Computed values

Y2Zr3Zn2 (R3m) / DFT-r2SCAN (remark: metallic, and in good metals electrons carry most of the heat) / B/G 1.93 / longitudinal acoustic velocity 4.62 km s⁻¹ / shear-wave speed c_s 2.56 km s⁻¹ / average speed of sound 2.85 km s⁻¹ / θ_Debye 299 K / minimum lattice thermal conductivity κ_min 0.67 W/(m·K)
Al8Cu3Y3 (Immm, #71) / DFT-r2SCAN / volume 18.1 A^3/atom
MnTaO4 (C2/m) / r2SCAN+U / per-atom electron population of the occupied Mn(3d) states 4.9 / barycentre of the filled part of the Mn 3d band referenced to the valence band edge E_v -3.62 eV / per-atom electron population of the occupied Ta(5d) states 2.3 / barycentre of the filled part of the Ta 5d band referenced to the valence band edge E_v -4.41 eV / per-atom electron population of the occupied O(2p) states 5.0 / barycentre of the filled part of the O 2p band referenced to the valence band edge E_v -3.36 eV
B2Nb5P (I4/mcm, #140) / DFT-r2SCAN (remark: metallic, and in good metals electrons carry most of the heat) / B/G 1.43 / longitudinal acoustic velocity 7.73 km s⁻¹ / shear-wave speed c_s 4.65 km s⁻¹ / average speed of sound 5.14 km s⁻¹ / θ_Debye 637 K / minimum lattice thermal conductivity κ_min 1.6 W/(m·K)
CCoLu (P42/mmc, #131) / DFT-r2SCAN / d ln M/d ln V 1.28 / bulk modulus B 141 GPa
UPtSn (F-43m) / DFT-r2SCAN / lightness in the CIE L*a*b* color space 72 / colour parameter a* 4 / b* value 8 / chroma (C*_ab) 9
O6PaRb2W (Fm-3m, #225) / DFT-r2SCAN / ε″ (interband, 3 eV) 0.00 / ε″ (interband, 5 eV) 6.9
Y3Rh2Sn (P4/mmm) / DFT-r2SCAN / ⟨ε_2^inter⟩ (800–2500 nm) 31
La2PdSi3Zn4 (P-4m2, #115) / DFT-r2SCAN / reflectance at a wavelength of 450 nm 53 % / reflectance at a wavelength of 550 nm 55 % / reflectance at a wavelength of 633 nm 53 % / reflectance at a wavelength of 650 nm 53 %
Gd3Lu13O24 (C2, #5) / DFT-r2SCAN / depth of the opposite-spin VBM below the overall VBM 0.04 eV / opposite-spin CBM relative to the overall CBM 0.00 eV
RbTaTe3 (P63/mmc, #194) / r2SCAN+rVV10 / N(E_F) 0.39 per eV per atom
open-framework Si (Si24) / r2SCAN shifted to the HSE06 gap / refractive index for 589 nm light polarised parallel to the a-axis 3.80 / index of refraction for b-polarized light (589 nm) 3.81 / refractive index n in the crystallographic c direction at λ = 589 nm 4.03; vs expt.: Si (Fd-3m): refractive index = 3.42 (at 4000 nm), refractive index = 3.44 (bulk)